DFT results

[r2SCAN+rVV10] Li2SrHfCl8 (P-1): electron mass (at 2° from c) = 1.2 m_e, electron mass (at 15° from the normal to the ac plane) = 2.8 m_e, electron mass (at 5° from the normal to the bc plane) = 34 m_e
[DFT (r2SCAN)] Rb2HAsO4·6H2O (Cc): electron mass (at 2° from [10−1]) = 0.54 m_e, electron mass (along b) = 0.55 m_e, electron mass (at 17° from [101]) = 0.56 m_e
[r2SCAN+U] KFePdF6 (P312): electron mass (in the ab plane) = 19 m_e, electron mass (along c) = 33 m_e
[r2SCAN+rVV10] C18H14O4S3 (P2_1): electron mass (along b) = 5.4 m_e, electron mass (at 9° from a) = 27 m_e
[DFT (r2SCAN)] soddyite (U2SiO8·2H2O): electron mass (along b) = 12 m_e, electron mass (along a) = 24 m_e, electron mass (along c) = 48 m_e
[r2SCAN+rVV10] Ga2TeSeS (Cc): electron mass (at 4° from the normal to the ab plane) = 0.14 m_e, electron mass (at 4° from a) = 0.23 m_e, electron mass (along b) = 0.30 m_e
[r2SCAN+rVV10] C14H34N12O12S4 (P-1): electron mass (at 13° from [11−1]) = 12 m_e
[r2SCAN+U] SrCaMnNbO6 (I-4m2): electron mass (in the ab plane) = 0.36 m_e
[r2SCAN+rVV10] SrCaPb2Br8 (P2/m): electron mass (along b) = 0.30 m_e, electron mass (at 9° from c) = 0.85 m_e, electron mass (at 9° from the normal to the bc plane) = 7.3 m_e
[r2SCAN+U] AgCoIrF6 (P-31c): electron mass (in the ab plane) = 0.56 m_e, electron mass (along c) = 0.57 m_e
[DFT (r2SCAN)] Rb2Al2O(PO4)2 (P-1): electron mass (at 8° from the normal to the ac plane) = 0.46 m_e, electron mass (at 20° from [10−1]) = 0.50 m_e, electron mass (at 9° from [101]) = 0.51 m_e
[r2SCAN+rVV10] α-PdCl2 (Pnnm): electron mass (along c) = 0.46 m_e, electron mass (along b) = 1.1 m_e, electron mass (along a) = 6.4 m_e
[r2SCAN+rVV10] C18H12N6NiS4 (P-1): electron mass (at 12° from the normal to the bc plane) = 4.7 m_e, electron mass (at 13° from c) = 16 m_e, electron mass (at 19° from the normal to the ac plane) = 17 m_e
[r2SCAN+rVV10] SiAs4Te7 (P-3m1): electron mass (in the ab plane) = 0.091 m_e, electron mass (along c) = 0.28 m_e
[DFT (r2SCAN)] K3NaRu2O8 (C2/c): electron mass (at 7° from c) = 26 m_e, electron mass (along b) = 34 m_e
[r2SCAN+rVV10] C14H15ClN2O (P-1): electron mass (at 9° from b) = 6.8 m_e, electron mass (at 3° from [10−1]) = 25 m_e, electron mass (at 28° from [101]) = 37 m_e
[r2SCAN+rVV10] Fr2Sb3 (Fmmm): electron mass (along b) = 1.8 m_e, electron mass (along a) = 2.0 m_e, electron mass (along c) = 2.2 m_e
[DFT (r2SCAN)] La3NS3 (Pnma): electron mass (along b) = 0.49 m_e, electron mass (along c) = 0.74 m_e, electron mass (along a) = 0.77 m_e
[DFT (r2SCAN)] CuCrZrS4 (P2): electron mass (along b) = 0.98 m_e, electron mass (at 9° from c) = 1.3 m_e, electron mass (at 9° from the normal to the bc plane) = 2.4 m_e
[r2SCAN+rVV10] Ga2SbTe4Cl7 (P2_1/c): electron mass (along a) = 0.57 m_e, electron mass (along b) = 5.3 m_e, electron mass (normal to the ab plane) = 6.5 m_e
[r2SCAN+rVV10] Ba2ZnAsP (Pmmn): electron mass (along a) = 0.26 m_e, electron mass (along c) = 0.68 m_e, electron mass (along b) = 0.69 m_e
[DFT (r2SCAN)] K3Pr2SmO6 (C2/m): electron mass (at 8° from [101]) = 0.70 m_e, electron mass (along b) = 0.71 m_e, electron mass (at 11° from [10−1]) = 0.72 m_e
[DFT (r2SCAN)] ScIn3S6 (R3): electron mass (in the ab plane) = 0.39 m_e, electron mass (along c) = 0.78 m_e
[DFT (r2SCAN)] BaHg2F8 (C2): electron mass (along b) = 13 m_e